crystal	symmetry	case	method	substitutional energy [eV]
Ru3RhAl4	P4/mmm	Sn substituting for Al (next to 4 Rh and 4 Ru), 1 in 16	r²SCAN+SOC	1.56